Within G0W0 with spin-orbit coupling, Cs9SbTe3 [Pm-3m] is found to have a calculated band gap of 1.69 eV.
Within HSE06, LiInZr<sub>2</sub>S<sub>6</sub> [I4<sub>1</sub>/amd] is found to have a calculated band gap of 2.00 eV.
Within HSE06, Li<sub>4</sub>ZnGe<sub>2</sub>Te<sub>3</sub>S<sub>4</sub> [Cc] is found to have a calculated band gap of 2.67 eV.
Sr<sub>2</sub>IrSi [Amm2] was studied in r²SCAN+rVV10, where its calculated band gap equals 0.00 eV.